Compound & Case & Functional & Remark & Result \\
\hline
perovskite SrTiO3 with 4 Ca for Sr in 8 formula units & one quasi-random cell, (001) film at +3% biaxial strain, space group Pm, pseudocubic axes a ≤ b & PBEsol & not checked against measurements; the perovskite cell's tilts and polarity may come from its cation order; for one orientation of the dopants; omits the quantum motion that keeps real SrTiO3 non-polar; includes local shifts around the defects & average polar displacement of Ti along a 0.201 Å; site-averaged Ti polar displacement δ$_b$ 0.143 Å; mean polar displacement Δ_Ti along c 0.000 Å \\
perovskite SrTiO3 with 2 Sn for Ti in 8 formula units & one quasi-random cell, stress-free, space group Cmc21, pseudocubic axes a ≤ b ≤ c & r2SCAN+rVV10 & not checked against measurements; its symmetry isn't settled; omits the quantum motion that keeps real SrTiO3 non-polar; includes local shifts around the defects & average polar displacement of Ti along a 0.088 Å; site-averaged Ti polar displacement δ$_b$ 0.000 Å; mean polar displacement Δ_Ti along c 0.000 Å \\
Ti-substituted SrTiO$_3$ perovskite (1 Ti replacing Sr, 1 Sr vacancy, 8-f.u. cell) & lowest arrangement found, stress-free, space group P1, pseudocubic axes a ≤ b ≤ c & r2SCAN+rVV10 & not checked against measurements; functionals give different space groups; omits the quantum motion that keeps real SrTiO3 non-polar; includes local shifts around the defects & average polar displacement of Ti along a 0.011 Å; site-averaged Ti polar displacement δ$_b$ 0.070 Å; mean polar displacement Δ_Ti along c 0.300 Å \\
perovskite SrTiO$_3$ with 1 Ti replaced by Zr in a supercell of 4 formula units & (001) film clamped to the lattice of LaNiO3, space group P4, pseudocubic axes a ≤ b & LDA & not checked against measurements; for one orientation of the dopants; omits the quantum motion that keeps real SrTiO3 non-polar; includes local shifts around the defects & average polar displacement of Ti along a 0.000 Å; site-averaged Ti polar displacement δ$_b$ 0.000 Å; mean polar displacement Δ_Ti along c 0.127 Å \\
perovskite SrTiO$_3$ with 1 Ti replaced by Zr in a supercell of 4 formula units & (001) film clamped to the lattice of SrRuO3, space group P1, pseudocubic axes a ≤ b & LDA & not checked against measurements; functionals give different space groups; for one orientation of the dopants; omits the quantum motion that keeps real SrTiO3 non-polar; includes local shifts around the defects & average polar displacement of Ti along a 0.001 Å; site-averaged Ti polar displacement δ$_b$ 0.002 Å; mean polar displacement Δ_Ti along c 0.082 Å \\
perovskite-type SrTiO$_3$ in which lanthanum replaces 1 of the strontium atoms and aluminum replaces 1 of the titanium atoms in 4 formula units & lowest arrangement found, (001) film at -3% biaxial strain, space group P2, pseudocubic axes a ≤ b & PBEsol & not checked against measurements; for one orientation of the dopants; omits the quantum motion that keeps real SrTiO3 non-polar; includes local shifts around the defects & average polar displacement of Ti along a 0.000 Å; site-averaged Ti polar displacement δ$_b$ 0.000 Å; mean polar displacement Δ_Ti along c 0.009 Å; formal-charge ionic polarization 0.0 μC cm⁻² \\
anatase TiO2 with 4 Ta for Ti and 1 Ti vacancy in 16 formula units & lowest arrangement found, stress-free, space group C2, the ideal anatase cell's axes a ≤ b & PBEsol & not checked against measurements; functionals disagree on whether it's polar; includes local shifts around the defects & average polar displacement of Ti along a 0.002 Å; site-averaged Ti polar displacement δ$_b$ 0.002 Å; mean polar displacement Δ_Ti along c 0.000 Å; formal-charge ionic polarization 0.9 μC cm⁻² \\
RP-structured Sr$_3$Ti$_2$O$_7$ & (001) film at +2% biaxial strain, space group Fmm2, the ideal Ruddlesden-Popper cell's axes a ≤ b & r2SCAN+rVV10 & not checked against measurements; functionals give different space groups & average polar displacement of Ti along a 0.071 Å; site-averaged Ti polar displacement δ$_b$ 0.071 Å; mean polar displacement Δ_Ti along c 0.000 Å \\
anatase TiO2 with 1 La for Ti and 1 interstitial H in 16 formula units & lowest arrangement found, stress-free, space group Pm, the ideal anatase cell's axes a ≤ b & LDA & not checked against measurements; includes local shifts around the defects & average polar displacement of Ti along a 0.007 Å; site-averaged Ti polar displacement δ$_b$ 0.000 Å; mean polar displacement Δ_Ti along c 0.023 Å; formal-charge ionic polarization 5.5 μC cm⁻² \\
perovskite CaTiO$_3$ with 2 Ti replaced by Hf in a supercell of 8 formula units & one quasi-random cell, stress-free, space group P21, pseudocubic axes a ≤ b ≤ c & LDA & not checked against measurements; includes local shifts around the defects & average polar displacement of Ti along a 0.000 Å; site-averaged Ti polar displacement δ$_b$ 0.008 Å; mean polar displacement Δ_Ti along c 0.000 Å; formal-charge ionic polarization 0.5 μC cm⁻² \\
rutile cell of 8 TiO$_2$ formula units with 2 Ti replaced with Al and 1 O atom removed & lowest arrangement found, (110) film at 0% biaxial strain, space group Cm, the ideal rutile cell's axes a ≤ b & LDA & not checked against measurements; undoped rutile TiO2 comes out much too soft; includes local shifts around the defects & average polar displacement of Ti along a 0.033 Å; site-averaged Ti polar displacement δ$_b$ 0.033 Å; mean polar displacement Δ_Ti along c 0.041 Å; formal-charge ionic polarization 11.5 μC cm⁻² \\
rutile-structured TiO$_2$ & (100) film strained 50% of the way to the lattice of RuO2, space group Pnn2, the ideal rutile cell's axes & r2SCAN+rVV10 & not checked against measurements; functionals disagree on how polar it is; undoped rutile TiO2 comes out much too soft & average polar displacement of Ti along a 0.000 Å; site-averaged Ti polar displacement δ$_b$ 0.000 Å; mean polar displacement Δ_Ti along c 0.072 Å \\